Task: estimate the B3LYP-D4/C-PCM result for the intermediate in the aqueous cleavage of the Ge-H bond of GeH2(SiH3)-H (a cluster model of SiGe) by NH2O⁻ (3 further explicit waters, etchant at 1 mol/L, associative path; at this point: adduct).
Answer: distance between the central Ge and the leaving H 1.658 angstrom, new-bond length d(Ge–O) 2.201 angstrom and angle between the newly formed bond and the leaving-group bond 175 degrees